DFT results

crystal	space group	system	method	remark	result
amorphous SiO2 with 4.1 OH per nm²	-	reaction O-H* + Ru(tmm)(CO)3 → O-Ru(CO)3(tmm·H)* (Ru(tmm)(CO)3 = tricarbonyl(trimethylenemethane)ruthenium) at a full inhibitor layer of acetic acid (bound by AcOH + OH* → C2H3O2* + H2O; 3.4 per nm²), less one molecule per cell,, 1.45 nm² cell, gas at 10 Pa	transition-state theory on HSE06-D3(BJ)//r2SCAN+rVV10	not checked against measurements; one patch of a glass that a learned potential made; the product can fall back, so it assumes a further step that takes 1 s; the slab has a lower form; with estimated vibrations	lg(r_net / s⁻¹) per site, competing pathways excluded, T = 150 °C -11.0; lg(r_net / s⁻¹) per site, competing pathways excluded, T = 250 °C -11.6; lg(r_net / s⁻¹) per site, competing pathways excluded, T = 350 °C -12.0
otherwise H-covered 3C-SiC(001)-2×1	-	band of the bend of SiH bonded to two C and Si (the lower in wavenumber of 2 such; one mode per cell) at the reacting site before the step C2H2(g) → C2H2* (at the two atoms of one dimer (bare Si and bare Si)), 1.5 nm² per periodic cell	r2SCAN+rVV10	less sure, as it couples to atoms that were held	harmonic normal-mode frequency 651 cm⁻¹; harmonic band position after H → D exchange 486 cm⁻¹
[Ru(C2H4NO2)(H2O)4]²⁺ in aqueous solution	-	octahedral, doublet, ligand bound by 1 O on N and 1 carbonyl O, protonated at amide N; ligand, in any protonation state: acetohydroxamate	ωB97M-V/SMD//B3LYP-D4 with no outer waters	-	Wiberg bond order from Ru to the ligand's O on N 0.71; Wiberg bond order from Ru to the ligand's carbonyl O 0.43; lowest Wiberg index between ruthenium and an aqua ligand 0.29; greatest Ru–O_w Wiberg index among the water ligands 0.37
HfO2	#29	La_Hf	r²SCAN	-	unpaired electron count at charge +1 0.0; unpaired electron count at charge 0 1; unpaired electron count at charge -1 0.0